Simulation summary

## reaction 1/3 [CuI]3(g) + BH3(g) → Cu(s) + BH2I(g) + 1/2 H2(g)
rev-vdW-DF2 results
remark: this method missed its lab check, putting depositions too far uphill
electronic reaction energy: -0.60 eV
reaction free energy with each gas at 1 bar (200 °C): -0.66 eV
reaction free energy with each gas at 1 bar (300 °C): -0.67 eV
reaction free energy with each gas at 1 bar (400 °C): -0.68 eV

## amorphous In-Zn-O with In:Zn = 1:2, Zn atom (with a share of the trapped electrons; neighbours O at 1.97, 2.03 and 2.06 Å; nearest metal In at 2.64 Å; 1.96 Å from the defect) at an O vacancy with one H 4.2 Å away (charge -1; as H on metal; the missing O was bonded to 2 In and 2 Zn; the metals nearest to the vacant site are In at 1.6 Å, Zn at 2.0 Å, Zn at 2.5 Å, In at 3.1 Å and Zn at 3.3 Å)
HSE06 ΔSCF on r2SCAN geometries results
remark: not checked against measurements; a learned potential made the glass; it may ionize in a larger cell; metals trap two of the electrons, and in HSE06 such forms are almost never as stable as charge +1; without the cell's charged background, about 0.2 eV higher per unit of positive charge
core-level Zn 2p binding-energy shift (relative to its element's mean in the defect-free film): -0.03 eV

## Zn on Hf's site near the interface of amorphous HfO2 on amorphous InGaZnO4, 2.6 Å into the amorphous HfO2 from interface 2, at a site bonded to 6 O
TASK results
remark: one site in one model; one charge is only metastable; includes a wider rearrangement of the stack; involves a charge at which the stack's own anions bond to each other; not converged with the cell's size; the same calculation in HSE06 missed its lab check
transition level above valence band of amorphous InGaZnO4 (+2/+1): -0.85 eV

## amorphous Al2O3 on amorphous InGaZn4O7, O atom (bonded to 2 Al at 1.68 to 1.69 Å with an angle of 131°; 3.0 Å into the amorphous Al2O3 from the interface) in a stack
HSE06 ΔSCF results
remark: atoms' shifts narrowly missed their lab check; one small model of the interface
core-level O 1s binding-energy shift (relative to the mean line inside the amorphous Al2O3): -1.33 eV

## boron-doped R3m InGaZnO4 with a dopant concentration of 3.1×10²¹ cm⁻³ (25% of the zinc sites), separate Ga and Zn layers, neutral dopants (periodic supercell), pristine r2SCAN lattice, site symmetry Cs
DFT-r2SCAN results
remark: not checked against measurements; the host is distorted throughout the cell; another form is close in energy, and other methods may prefer it
mean nearest-neighbor distance of B: 1.755 Å
shortest nearest-neighbor distance of B: 1.406 Å
longest nearest-neighbor distance of B: 2.787 Å
displacement of B from the lattice site: 0.59 Å
mean nearest-neighbor distance of the replaced atom in the undoped host: 1.987 Å
mean linear lattice strain if the cell were freed: -0.191 %

## zircon-type HfO4Si, nitrogen substitutional on oxygen (NO)
DFT-HSE06 results
remark: the host's gap may be too narrow; not checked against measurements
transition level above valence band (+4/0): 1.52 eV
transition level below conduction band (+4/0): 5.72 eV
transition level above valence band (0/-1): 2.59 eV
transition level below conduction band (0/-1): 4.65 eV

## a-InGaZnO4, In atom (bonded to 4 O; to 5 O without the defect; 2.41 Å from the defect) at an O vacancy (charge +2; the missing O was bonded to 3 In; nearest metals In at 2.1 Å, In at 2.2 Å, In at 2.4 Å, Ga at 3.2 Å and In at 3.3 Å)
HSE06 on r2SCAN geometries results
remark: such values missed their lab check, which had only other elements; a learned potential made the glass
quadrupole coupling C_Q of ¹¹⁵In: 100 MHz

## a-Ga2O3, O vacancy holding one H (charge 0; with one electron trapped on metals)
DFT-r2SCAN results
remark: not checked against measurements; a learned potential made the glass; such forms are almost never the stable ones; some sites may ionize in a larger cell
standard deviation of the whole ESR pattern from In, Ga and H hyperfine splittings (mean over 33 sites): 121.0 mT
standard deviation of the whole ESR pattern from In, Ga and H hyperfine splittings (lowest of 33 sites): 40.1 mT
standard deviation of the whole ESR pattern from In, Ga and H hyperfine splittings (highest of 33 sites): 195.0 mT
scatter (1σ) of the standard deviation of the whole ESR pattern from In, Ga and H hyperfine splittings (over 33 sites): 42.4 mT

## amorphous In-Ga-O with In:Ga = 1:2, O atom (bonded to 4 Ga; 2.71 Å from the defect) at an O vacancy (charge 0; the missing O was bonded to 1 In and 2 Ga; nearest metals Ga at 1.6 Å, In at 1.7 Å, Ga at 1.9 Å, Ga at 3.0 Å and Ga at 3.4 Å)
HSE06 on r2SCAN geometries results
remark: such values missed their lab check; a learned potential made the glass; the sign means little, as η is near 1
quadrupole coupling C_Q of ¹⁷O: -2.59 MHz

## α-cristobalite SiO2(101) terminated by 4.9 non-geminal single silanol groups per nm², reaction O-WCl4* + AlEt3 → O-WEtCl3* + AlEt2Cl (ligand swap with a co-reactant; following O-H* + WCl5 → O-WCl4* + HCl; the grafted W is bonded to one O and one OH of the surface), surface supercell of 1.63 nm²
HSE06-D3(BJ)//r2SCAN+rVV10 results
remark: not checked against measurements
adsorption energy before reaction (negative if bound): -1.35 eV
reaction energy (from the separated reactants to the separated products): -0.96 eV
reaction energy (from the separated reactants to the separated products, at the best site found): -0.94 eV
reaction energy (from the separated reactants to the adsorbed products, before desorption): -2.22 eV
desorption energy of the gaseous product: 1.26 eV

## polar orthorhombic HfO2 (Pca2_1, no. 29), fluorine–lanthanum complex (FO–LaHf), charge -1, spin 1/2, on the O site with 3 Hf at a mean 2.10 Å, about C1 symmetry, nucleus: O with 4 Hf at 2.12 to 2.22 Å, 2.12 Å from the atom with the most spin
r2SCAN on HSE06 geometries results
remark: this charge is never the stable one; the electron may be partly the host's own; in a test radical the isotropic part was over 25% off the all-electron value
isotropic ¹⁷O hyperfine coupling a: -16.4 MHz
axial ¹⁷O hyperfine coupling b (A∥ = a + 2b): -7.50 MHz

## interstitial H near the interface of amorphous Al2O3 on monolayer MoS2, 0.3 Å into the monolayer MoS2 from interface 2, bonded to 1 O at charge +1, bonded to 1 S at charge -1
TASK results
remark: one site in one model; includes a wider rearrangement of the stack; its depth differs with its charge; the same calculation in HSE06 missed its lab check
effective correlation energy U (charge 0): -3.00 eV

## SiMe3(NMe2) adsorbed on Ge(111), with one Cl on each top Ge atom, coverage 0.80 per nm², intact
ωB97M-V//r2SCAN+rVV10 results
remark: not checked against measurements
adsorption energy (negative if bound): -0.47 eV

## near-interface N dangling bond back-bonded to three Ga atoms in Si3N4/GaN(1-100), GaN side of interface 2, d = 1.1 Å
HISS results
remark: one site in one model; the same calculation in HSE06 failed its lab check on Si and SiC
transition level above valence band of GaN (0/-1): 2.03 eV

## MgO2Zn (Pmc2_1, no. 26), tungsten substitutional on magnesium (WMg), ordered alloy
r2SCAN with HSE06 band edges results
remark: an unsure finite-size correction
zero phonon line (electron capture at charge +3): 1.98 eV
relaxation energy (electron capture at charge +3): 0.99 eV
mean phonon energy (electron capture at charge +3): 62 meV
lower bound on the Huang Rhys factor (electron capture at charge +3): 15.9
classical barrier to nonradiative capture (electron capture at charge +3): 0.25 eV
emission width at 300 K (electron capture at charge +3): 0.64 eV

## As dangling bond (backed by two Ga and one In) with added OH near the interface of Al2O3 on In0.5Ga0.5As(110), interface 1 (upper (110) face of In0.5Ga0.5As under Al2O3), 0.6 Å into In0.5Ga0.5As
DFT-HSE06 results
remark: one site in one model; the passivant doesn't stay bonded at the defect; the defect moves or rebonds away from this site; its depth differs with its charge; this method missed its lab check
isotropic As-75 hyperfine coupling of the atom with the most spin (charge state -1): 0.6 MHz

## bare WO3(001) in the monoclinic phase, reaction H2S → SH* + H* (dissociative adsorption), surface supercell of 1.08 nm²
transition-state theory on HSE06-D3(BJ)//r2SCAN+rVV10 results
remark: r2SCAN+rVV10 missed its lab check on barriers
log10 of the rate of crossing the barrier in s⁻¹ (from the gas at 1 Torr, per free site, 200 °C): -1.2
log10 of the rate of crossing the barrier in s⁻¹ (from the gas at 1 Torr, per free site, 300 °C): -0.7
log10 of the rate of crossing the barrier in s⁻¹ (from the gas at 1 Torr, per free site, 400 °C): -0.4
log10 of the rate constant of crossing the barrier in s⁻¹ (from the adsorbed state, 100 °C): -2.2
log10 of the rate constant of crossing the barrier in s⁻¹ (from the adsorbed state, 200 °C): 0.9
log10 of the rate constant of crossing the barrier in s⁻¹ (from the adsorbed state, 300 °C): 2.8

## a single Ti adatom on Ag(111) under 3% of biaxial compression
r2SCAN+rVV10 results
distance to the nearest Ag atom (at the easiest hop's saddle): 2.68 Å
height above the clean surface's outermost atom (at the easiest hop's saddle): 2.12 Å
Bader charge (at the easiest hop's saddle): 0.83 e
magnitude of its Hirshfeld spin moment (at the easiest hop's saddle): 2.43 μB

## α-Al2O3, lanthanum–zirconium complex (LaAl–ZrAl), charge +2, spin 1/2, about C1 symmetry, nucleus: O with 4 Al at 1.88 to 2.24 Å and 1 O at 2.09 Å, with the most spin
DD-PBE0 on HSE06 geometries results
isotropic ¹⁷O hyperfine coupling a: -65.8 MHz
axial ¹⁷O hyperfine coupling b (A∥ = a + 2b): -90.9 MHz
quadrupole coupling eQVzz/h of ¹⁷O: -9.16 MHz
net spin on the atom (in its Voronoi cell): 0.551 electrons

## clean β-Si3N4(0001) surface, Cl atom (bonded to Ta; Cl-Ta 2.30 Å) of intact adsorbed TaCl5, adsorbed at an areal density of 0.67/nm²
PBEsol ΔSCF on r2SCAN+rVV10 geometries results
remark: its lab check passed, but had no case like this; the surface is metastable, as it has a lower form; partly dissociated, with a bond stretched by over 18%; less sure, as electrons probably drifted into a level that the hole pulls down
core-level Cl 2p3/2 binding energy (from the vacuum level of the adsorbate-free surface, calibrated to one measured line): 205.06 eV

## RuAl (Pm-3m), kink in the step along [1-11] on the (110) surface, unreconstructed, from the vicinal (10 7 -2) surface with kinks 12.0 Å apart and terraces 8.9 Å wide, the sort of kink that has 0.5 fewer Al atoms than the crystal and its terraces would have, mean over the Al atoms with 8 neighbours within 3.09 Å
DFT-PBEsol results
outward displacement from the bulk site (normal to the vicinal surface): -0.08 Å
mean change in its bond lengths from the bulk: -0.8 %

## free-standing α-Al2O3(01-12) slab (corundum, R-3c) with 8 cation layers, clean 2×2 slab cell, 1 La replacing Al per 97 Å² cell, dopants in the surface cation layer, indices w.r.t. the 4.8 × 4.8 × 13.0 Å cell
LDA on r2SCAN+rVV10 geometries results
remark: not checked against measurements
solution energy (taking up hexagonal La2O3 and giving off corundum): -0.599 eV per La
change on doping in the vacuum-level step (face near the dopants minus far face): -1.25 eV

## CHCHCHC surface species on a Ni2Al3(10-11) slab with aluminum termination
rev-vdW-DF2 results
net Bader charge on the adsorbate: -3.48 e
work function change on adsorption (one adsorbate per 1.21 nm²): 0.01 eV
highest harmonic wavenumber of the adsorbate: 3011 cm-1

## hydroxylated bixbyite Y2O3(111), with 3.1 bridging OH per nm², reaction OH* + CF3COOH → O2CCF3* + H2O (surface group's replacement), 1.94 nm² cell
ωB97M-V//r2SCAN+rVV10 results
remark: not checked against measurements
reaction energy (from the separated reactants to the separated products): -1.26 eV

## loss of one Cl atom from adsorbed MoO2Cl2 to the Mo(110) surface, leaving MoO2Cl* and Cl*, at an aluminum precoverage of 14.3 atoms per nm², A = 1.12 nm²
rev-vdW-DF2 results
remark: this method missed its lab check on clean surfaces' barriers
energy of the transition state relative to the gas-phase reactant: -3.33 eV
energy of the transition state less that on the clean surface, both relative to the gas: 1.16 eV

## amorphous In-Zn-O with In:Zn = 5:1, 12 non-hydroxyl O atoms (those within 4 Å of the defect) at interstitial H (charge -1; as a hydroxyl; nearest metals Zn at 2.2 Å, In at 2.3 Å, In at 2.6 Å, In at 2.8 Å and In at 3.4 Å)
DFT-r2SCAN results
remark: not checked against measurements; a learned potential made the glass; it may ionize in a larger cell; metals trap two of the electrons, and in HSE06 such forms are almost never as stable as charge +1; without the cell's charged background, about 0.2 eV higher per unit of positive charge
mean initial-state O 1s binding-energy shift (relative to the same atoms without the defect): -0.09 eV

## amorphous In-Ga-Zn oxide (In:Ga:Zn = 5:1:6), Zn atom (bonded to 4 O and 1 H; to 4 O without the defect; 2.16 Å from the defect) at interstitial H (charge -1; as H on metal; nearest metals Zn at 1.6 Å, Zn at 1.9 Å, In at 2.0 Å, Zn at 2.2 Å and In at 3.4 Å)
LAK on r2SCAN geometries results
remark: such values missed their lab check; a learned potential made the glass; usually not the lowest form at this charge
quadrupole coupling C_Q of ⁶⁷Zn: -9.2 MHz

## rutile SnO2 (P42/mnm), In on Sn's site next to Nb on Sn's site, charge +1, spin 1/2, about Cs symmetry
DFT-HSE06 results
net spin on all the In atoms: -0.01 electrons
net spin on all the Nb atoms: 0.00 electrons
net spin on all the O atoms: 1.02 electrons
net spin on all the Sn atoms: -0.02 electrons

## rock-salt ZnO with 4 Be for Zn in 16 formula units, one quasi-random cell, stress-free, space group P1, pseudocubic axes a ≤ b ≤ c
r2SCAN+rVV10 results
remark: not checked against measurements; the rock-salt cell is probably only metastable; the rock-salt cell is far from its ideal form; functionals give different forms of the rock-salt cell
lattice constant a: 4.093 Å
lattice constant b: 4.222 Å
lattice constant c: 4.503 Å
volume per formula unit: 19.44 Å³
largest deviation of a cell angle from 90°: 1.2 degrees

## selenium-doped SiGe (F-43m) with a dopant concentration of 7.3×10²⁰ atoms/cm³ (3.12% of the silicon replaced), alloy with chemical order, periodic uncharged dopants, r2SCAN-optimized lattice of the undoped material, site-symmetry group -43m, spin-orbit effects ignored
LAK on r2SCAN geometries results
remark: not checked against measurements; its carriers are neither clearly free nor bound
shift of the valence band edge on doping (aligned at the host's cores): -0.093 eV
spectral weight kept by the valence band edge: 97 %
share of the valence band edge on Se: 2.0 %

## bilayer of a-Al2O3 on top of a-SiO2, O atom (bonded to 3 Al at 1.78 to 1.88 Å; 2.6 Å from the defect's centre; 5.4 Å into the amorphous Al2O3 from the interface) at an O vacancy (charge -2; 5.2 Å into the amorphous Al2O3 from the interface) in a stack
HSE06 ΔSCF results
remark: atoms' shifts narrowly missed their lab check; one small model of the interface
core-level O 1s binding-energy shift (relative to the same atom without the defect): -0.96 eV

## gaseous Rh(thd)(CO), name: carbonyl(2,2,6,6-tetramethyl-3,5-heptanedionato)rhodium
G0W0@ωB97X-D3(BJ)//ωB97X-D3(BJ) results
remark: not checked against measurements
binding energy of occupied level 13 (counted from the highest, with levels of like energy grouped): 13.7 eV
binding energy of occupied level 14 (counted from the highest, with levels of like energy grouped): 14.2 eV
binding energy of occupied level 15 (counted from the highest, with levels of like energy grouped): 14.5 eV
binding energy of occupied level 16 (counted from the highest, with levels of like energy grouped): 15.0 eV
binding energy of occupied level 17 (counted from the highest, with levels of like energy grouped): 15.2 eV
binding energy of occupied level 18 (counted from the highest, with levels of like energy grouped): 15.2 eV